Computed values

## substitutional Al on Ni sites at the (110) twin boundary of MnP-type NiSi, on a Ni site at a distance of 2.7 Å from the grain boundary plane, 1 solute atom per 0.68 nm² of boundary
r2SCAN results
remark: not checked against measurements
energy of the segregated solute minus that of the solute on a substitutional site in bulk NiSi: -0.21 eV